SrCaSi [P4_2/mmc, tetragonal]; TASK; direction-averaged hole mass mh (harmonic mean) 0.782 mₑ
LaHfTaO6 [P4_2nm, tetragonal]; r2SCAN; direction-averaged hole mass mh (harmonic mean) 4.397 mₑ
Rb3InH6 [Fm-3m]; r2SCAN; direction-averaged hole mass mh (harmonic mean) 2.006 mₑ
AgAsO3 [C2/m, monoclinic]; r2SCAN+D4 (remark: doubtful); direction-averaged hole mass mh (harmonic mean) 1.011 mₑ
Al7PAs4Sb2 [R3m, rhombohedral]; PBEsol; direction-averaged hole mass mh (harmonic mean) 0.254 mₑ; Hill shear modulus 36.23 GPa; Young's modulus (Voigt–Reuss–Hill average) 92.06 GPa; second-order elastic constant C11 121.2 GPa; second-order elastic constant C12 41.82 GPa
Cs2Au6Se3S [Cm]; PBEsol; direction-averaged hole mass mh (harmonic mean) 0.405 mₑ; Hill shear modulus 5.89 GPa; Young's modulus (Voigt–Reuss–Hill average) 15.30 GPa; ν (Hill average) 0.300; polycrystalline P-wave velocity 1.596 km s⁻¹
Mg3Se2Te [Imm2, orthorhombic]; rMGGAC; direction-averaged hole mass mh (harmonic mean) 0.794 mₑ
Mg3Zn3S2Te4 [P1, triclinic]; HISS; direction-averaged hole mass mh (harmonic mean) 0.597 mₑ; Hill shear modulus 21.24 GPa; Young's modulus (Voigt–Reuss–Hill average) 55.88 GPa; maximum zone-centre vibrational frequency of the computational cell 355.3 cm⁻¹; ΔE_mix vs. Imm2 Zn3STe2 and Imm2 Mg3STe2 33.68 meV atom⁻¹; ν (Hill average) 0.316
ordered ZnZr0.5Ti0.5N2 [P2/m, monoclinic]; PBEsol (remark: doubtful); direction-averaged hole mass mh (harmonic mean) 0.578 mₑ
ordered TlHf0.5Zr0.5S2Cl [Pm, monoclinic]; r2SCAN (remark: doubtful); direction-averaged hole mass mh (harmonic mean) 0.958 mₑ
ordered Mg0.5Hg0.5O [R-3m, rhombohedral]; r2SCAN; direction-averaged hole mass mh (harmonic mean) 1.345 mₑ; Hill shear modulus 28.36 GPa; Young's modulus (Voigt–Reuss–Hill average) 78.30 GPa; second-order elastic constant C11 156.6 GPa; second-order elastic constant C12 51.07 GPa
ordered Al0.75Ga0.25Te0.5Se0.25S0.25 [Cm, monoclinic]; optB86b-vdW; direction-averaged hole mass mh (harmonic mean) 0.577 mₑ
ordered Mg0.25Zn0.25Cd0.5S0.5Se0.5 [Pm, monoclinic]; HSE06; direction-averaged hole mass mh (harmonic mean) 0.418 mₑ; Hill shear modulus 20.36 GPa; Young's modulus (Voigt–Reuss–Hill average) 54.54 GPa; maximum zone-centre vibrational frequency of the computational cell 339.8 cm⁻¹; ΔE_mix vs. Pm MgCd3S2Se2 and Pm MgZn3S2Se2 13.06 meV atom⁻¹; ν (Hill average) 0.339
BaInGaTe4 [P-42m, tetragonal]; r2SCAN; direction-averaged hole mass mh (harmonic mean) 0.701 mₑ
MgZrIrGa [F-43m]; LDA; direction-averaged hole mass mh (harmonic mean) 0.534 mₑ
ordered K0.5Na1.5PtH2 [P-4m2, tetragonal]; r2SCAN (remark: doubtful); direction-averaged hole mass mh (harmonic mean) 6.344 mₑ